First-principles data

We ran PBEsol0 on GaInPAs (I-4m2) (remark: doubtful: it includes the strain energy of another functional's geometry) and found that its energy relative to the ordered Pmm2 structure is 11.01 meV/atom.